Simulation summary

scheelite-type SrZnF$_4$(0 0 1) surface, 5.8 Å film by HSE06 => calculated band gap 7.25 eV
InGa$_5$TeSe$_5$ (Cm), two-dimensional structure, 2 layers by PBEsol+D3 => calculated band gap 1.21 eV
Pd$_4$SeS$_7$ (P3m1) by PBEsol+DMFT => calculated band gap 0.00 eV
rubidium platinum hydride (Rb$_2$PtH$_6$) (Fm$\bar{3}$m) by TPSS => calculated band gap 4.57 eV
calcium silver gallium nitride (Ca$_2$AgGaN) (P2$_1$/m), (0 1 0) facet, 5.4 Å film by BEEF-vdW => calculated band gap 0.00 eV
RhAu$_2$Zn$_5$ intermetallic (Fmmm) by LDA => calculated band gap 0.00 eV
CsAsF$_4$ (cesium tetrafluoroarsenate(III)) (C2) by B1WC => calculated band gap 6.16 eV
yttrium silver sulfide (YAgS$_2$) (P$\bar{4}$2$_1$m), (0 0 1) facet, 12.2 Å film by HISS => calculated band gap 3.14 eV
Au$_3$Sn$_2$Bi$_2$ intermetallic (C2/m), (1 1 0) facet, 4.0 Å film by BEEF-vdW => calculated band gap 0.00 eV
Ra$_2$TeH$_2$, (101)-oriented slab, about 8 Å thick (on the ordered crystal's own axes), with Cl for the outermost H by HSE06 => calculated band gap 2.80 eV
RbI$_3$ (rubidium triiodide) (Pnma), (0 1 0) facet, 13.1 Å film by HSE06 => calculated band gap 2.83 eV
Al2MoO6 (P42/mnm), (001) surface, 8.6 Å film by r2SCAN => calculated band gap 1.86 eV
Ni6Zn2Ge, (10-10) film, about 12 Å thick (on the ordered crystal's own axes), with Pt for the outermost Ni by HSE06 => calculated band gap 0.00 eV
Ti$_2$Pt$_3$Ni$_3$ intermetallic (Pmmm) by r2SCAN => calculated band gap 0.00 eV
scandium nickel carbide (ScNiC$_2$) (P4/nmm), (1 0 0) facet, 6.7 Å film by HSE06 => calculated band gap 0.00 eV
In$_7$GaAl$_2$P$_8$Sb$_2$ (Pm) by r2SCAN => calculated band gap 0.00 eV